DFT results

Compound, Symmetry, System, experiment, Method, Remark, Result
HfPtS₄, P1, external pressure of 1.5 GPa, -, r2SCAN+rVV10, -, hole mass (harmonic mean over directions) 0.956 m_e
AgNCO, P21/m, -, -, PBEsol+D3(BJ), doubtful, hole mass (harmonic mean over directions) 1.688 m_e
Ge, P43212, +0.5% biaxial strain in the (001) plane, unstrained Ge (Fd-3m): hole mass = 0.3 m_e (density-of-states), DFT-PBEsol, -, "hole mass (harmonic mean over directions) 0.264 m_e; energy relative to the unstrained cell 0.473 meV/atom; mean in-plane stress, positive in tension 0.759 GPa"
A-type lanthanum oxide, -, -1% strain applied along the [112̄0] axis, -, BLYP, doubtful, hole mass (harmonic mean over directions) 1.502 m_e
GaInS₃, Cmc2₁, +1.2% (010) biaxial strain, -, rev-vdW-DF2, -, "hole mass (harmonic mean over directions) 0.764 m_e; energy relative to the unstrained cell 2.295 meV/atom; mean in-plane stress, positive in tension 1.432 GPa"
pyrite-type platinum pernitride, -, -, -, DFT-r2SCAN, -, hole mass (harmonic mean over directions) 0.268 m_e
Ag₂Cl₆KP, R3, +2% (0001) biaxial strain, -, DFT-PBEsol, doubtful, hole mass (harmonic mean over directions) 2.485 m_e
Bi₂PS₂, C2/m, -, -, DFT-r2SCAN, -, hole mass (harmonic mean over directions) 0.280 m_e; median energy of the optical transitions 3.426 eV
BrCrI₂, Cmcm, -, -, r2SCAN+rVV10, not the ground state, hole mass (harmonic mean over directions) 1.475 m_e; largest spin moment on one atom 3.040 μB; energy relative to the Ama2 structure -4.95 meV/atom
Li₃SbS₃ (lithium thioantimonite), R3̄, -, -, DFT-PBEsol, -, hole mass (harmonic mean over directions) 1.006 m_e
RbLi2BrCl2, Immm, -, -, TASK, doubtful, hole mass (harmonic mean over directions) 1.877 m_e
Ca2AuO2Cl, R-3m, "+2% biaxial strain in the (0001) plane, other dimensions held", -, DFT-r2SCAN, doubtful, hole mass (harmonic mean over directions) 7.402 m_e
CdCu₂S₃SeTi, P1, -, -, DFT-PBEsol, -, hole mass (harmonic mean over directions) 0.879 m_e
C₄H₁₂Br₄FeAs, F4̄3m, external pressure of 1 GPa, -, rVV10, -, hole mass (harmonic mean over directions) 0.916 m_e; largest spin moment on one atom 3.657 μB
SbPbF7, P-1, at 1 GPa, -, rVV10, doubtful, hole mass (harmonic mean over directions) 3.139 m_e
BeHg₂Se₅Zn₂, R3m, -, -, MS0, doubtful: the gap is so narrow that the bands may be inverted, hole mass (harmonic mean over directions) 0.124 m_e